wurtzite AlN, vacancy-Zr pair (Va_N–Zr_Al), q = -1, S = 1/2, approximate Cs symmetry; DD-PBE0 on HSE06 geometries; total aluminum spin population: 0.42 electrons; total nitrogen spin population: 0.23 electrons; total zirconium spin population: 0.35 electrons
α-Al2O3 (R-3c), Pt interstitial defect, charge state +1, total spin 1/2, approximate point group C1; r2SCAN on HSE06 geometries; total aluminum spin population: -0.02 electrons; total oxygen spin population: 0.37 electrons; total platinum spin population: 0.65 electrons